Within r²SCAN, Au₂Mg₃Tm(101̄2) surface (#189) is found to have a work function of 3.28 eV.